compound & system & method & remark & ⁷⁵As NQCC [MHz] & EFG asymmetry parameter η \\
\hline
gallium arsenide (GaAs) & Si replacing As adjacent to a Ga-on-As antisite defect, charge +1, spin 1, about Cs symmetry, nucleus: As with 4 Ga at 2.42 to 2.47 Å, 4.03 Å from the atom with the most spin, mean of 2 alike & HSE06 hybrid DFT & the ground state is unsure; the sign means little, as η is near 1 & -28.8 & 0.96 \\